With r²SCAN, we obtain for AlCoLa₃S₇ (space group P6₃) a one-dimensional r.m.s. amplitude of vibration of lanthanum atoms at 0 K of 0.038 Å, a one-dimensional r.m.s. amplitude of vibration of cobalt atoms at 0 K of 0.051 Å, a one-dimensional r.m.s. amplitude of vibration of aluminum atoms at 0 K of 0.051 Å and a one-dimensional r.m.s. amplitude of vibration of sulfur atoms at 0 K of 0.053 Å.

Calculations on Cu7Ag (space group Fm-3m) with r²SCAN yield a one-dimensional r.m.s. amplitude of vibration of copper atoms at 0 K of 0.044 Å and a one-dimensional r.m.s. amplitude of vibration of silver atoms at 0 K of 0.035 Å.

With r²SCAN, we obtain for xenotime-type dysprosium arsenate a one-dimensional r.m.s. amplitude of vibration of dysprosium atoms at 0 K of 0.030 Å, a one-dimensional r.m.s. amplitude of vibration of arsenic atoms at 0 K of 0.033 Å and a one-dimensional r.m.s. amplitude of vibration of oxygen atoms at 0 K of 0.058 Å.

With r²SCAN, we obtain for Ir₂MgBa₃O₉ (space group P3̄m1) a one-dimensional r.m.s. amplitude of vibration of barium atoms at 0 K of 0.034 Å, a one-dimensional r.m.s. amplitude of vibration of magnesium atoms at 0 K of 0.051 Å, a one-dimensional r.m.s. amplitude of vibration of iridium atoms at 0 K of 0.025 Å and a one-dimensional r.m.s. amplitude of vibration of oxygen atoms at 0 K of 0.057 Å.

With r²SCAN+U, we obtain for α-ferric oxide (space group R3̄c) a one-dimensional r.m.s. amplitude of vibration of iron atoms at 0 K of 0.038 Å and a one-dimensional r.m.s. amplitude of vibration of oxygen atoms at 0 K of 0.053 Å.

Calculations on Mg2AlCr3S8 (space group R-3m) with r²SCAN yield a one-dimensional r.m.s. amplitude of vibration of magnesium atoms at 0 K of 0.056 Å, a one-dimensional r.m.s. amplitude of vibration of aluminum atoms at 0 K of 0.052 Å, a one-dimensional r.m.s. amplitude of vibration of chromium atoms at 0 K of 0.041 Å and a one-dimensional r.m.s. amplitude of vibration of sulfur atoms at 0 K of 0.049 Å.

Calculations on CdK₄Br₆ (space group R3̄c) with r²SCAN+rVV10 yield a one-dimensional r.m.s. amplitude of vibration of potassium atoms at 0 K of 0.069 Å, a one-dimensional r.m.s. amplitude of vibration of cadmium atoms at 0 K of 0.045 Å and a one-dimensional r.m.s. amplitude of vibration of bromine atoms at 0 K of 0.054 Å.

With r²SCAN, we obtain for anti-Ruddlesden–Popper Ca4As2O (space group I4/mmm) a one-dimensional r.m.s. amplitude of vibration of calcium atoms at 0 K of 0.054 Å, a one-dimensional r.m.s. amplitude of vibration of arsenic atoms at 0 K of 0.044 Å and a one-dimensional r.m.s. amplitude of vibration of oxygen atoms at 0 K of 0.066 Å.